DFT results

r²SCAN run on Ni₂Pd₉Cu (space group No. 123) finished: mean Bader atomic volume of nickel = 11.1 Å^3, mean Bader atomic volume of palladium = 15.1 Å^3, mean Bader atomic volume of copper = 11.2 Å^3
r²SCAN run on BiIrS (space group P213) finished: polaron mass for electrons = 0.53 m₀